a free-standing (100) film of 3 cation layers cut from polar orthorhombic (Pca21) Hf0.5Zr0.5O2 (polar axis c, Hf and Zr in alternate planes, bare) was studied in r2SCAN+rVV10 (remark: not checked against measurements; it may have no barrier to the lower form; only metastable; the k-mesh can miss a band edge), where its bulk-referenced electron affinity (positive polarization face) equals 3.20 eV and its electron affinity χ of the negatively poled surface, referenced to the bulk conduction band minimum equals 3.33 eV.
an isolated slab with 6 metal-atom layers built from bulk non-polar Pbcn ZrO$_{2}$ in the (100) orientation (indexed on a 5.0 × 5.6 × 5.2 Å cell, with 1 × (O replaced by NH) on each face per 29 Å² cell) was studied in one-shot HSE06 on r2SCAN+rVV10 orbitals and geometries (remark: not checked against measurements; the Pbcn crystal isn't quite a minimum; it may have no barrier to the lower form; sensitive to the arrangement of H; only metastable; the k-mesh can miss a band edge), where its E$_{vac}$ − E$_{CBM}$(bulk) averaged over both faces equals 1.12 eV.
a free-standing (111) film of 10 cation layers cut from polar orthorhombic (Pca21) HfO2 (polar axis c, with 4 H2O taken up on each face and 1 × (H⁺ taken off on the positive face and H⁺ added on the negative face) per 45 Å² cell) was studied in one-shot HSE06 on r2SCAN+rVV10 orbitals and geometries (remark: not checked against measurements; the lowest empty level may be a vacuum state; some molecules are loosely bound and turn easily; sensitive to the arrangement of H; the k-mesh can miss a band edge), where its EA of the positively polarized surface equals 1.87 eV, its χ (P⁻ surface) equals 0.54 eV and its calculated electronic band gap (counting any surface states) equals 5.07 eV.
Within r2SCAN+rVV10, a free-standing wurtzite (P6_3mc) ZnO(0001) slab with 6 cation layers (2×2 cell, with 4 × (Cl⁻ added on the positive face and H⁺ added on the negative face) per 36 Å² cell) (remark: not checked against measurements; some molecules are loosely bound and turn easily; sensitive to the arrangement of H; the k-mesh can miss a band edge) is found to have a bulk-referenced electron affinity (positive polarization face) of 6.16 eV and an electron affinity χ of the negatively poled surface, referenced to the bulk conduction band minimum of 3.02 eV.
a freestanding (010)-oriented film of θ-phase Al$_{2}$O$_{3}$ (C2/m, 10 cation layers thick) (indexed on a 11.8 × 2.9 × 5.6 Å cell, bare) was studied in r2SCAN+rVV10 (remark: not checked against measurements; the k-mesh can miss a band edge), where its χ (mean of both faces) equals 3.57 eV.
a free-standing (0001) film of 2 cation layers cut from wurtzite (P63mc) AlN (2×2 cell, with 3 × (F⁻ added on the positive face and H⁺ added on the negative face) per 33 Å² cell) was studied in r2SCAN+rVV10 (remark: not checked against measurements; sensitive to the arrangement of H; the k-mesh can miss a band edge), where its bulk-referenced electron affinity (positive polarization face) equals 2.63 eV and its electron affinity χ of the negatively poled surface, referenced to the bulk conduction band minimum equals -0.45 eV.